First-principles data

NaLiCdTiO4 [#82] was studied in SevenNet-l3i5+D3(BJ) (machine-learned potential), where its G_VRH equals 22.41 GPa, its isotropic Young's modulus in the Voigt–Reuss–Hill (VRH) scheme equals 60.62 GPa, its c11 equals 104.2 GPa, its c12 equals 57.06 GPa, its c13 equals 62.42 GPa and its c33 equals 67.04 GPa. Within LDA, Ba3Hf3Sb5P [#8] is found to have a mean density of states in a window of roughly ±0.4 eV centred on EF of 0.271 states/eV per atom. Within MACE-MPA-0 (machine-learned potential), TaW2N3 [#186] is found to have a formation energy from the elements of -0.37 eV atom⁻¹. Within WC, Pb2SrS3 [#164] (remark: doubtful: it includes the strain energy of another functional's geometry) is found to have a formation energy from the elements of -1.10 eV atom⁻¹. Na2TlNbO4 [#121] (-3% biaxial strain in the (001) plane, other dimensions held) was studied in GAM, where its E(ε) − E(0) equals 13.06 meV per atom and its avg. in-plane stress (+ = tension) equals -3.864 GPa. Within r2SCAN+D3(BJ)-ATM, VTa4NbC6 [#164] is found to have a mean density of states in a window of roughly ±0.4 eV centred on EF of 0.353 states/eV per atom. Within LDA, Pb3S2Cl2 [C2/m] is found to have a directional harmonic mean hole mass ⟨1/mh*⟩⁻¹ of 0.297 m_e and a Γ-point frequency of the computational cell's topmost phonon branch of 246.2 cm^-1. Within r2SCAN+SOC, SrLuCuSe3 [#63] is found to have a V/N of 23.7 Å^3/atom.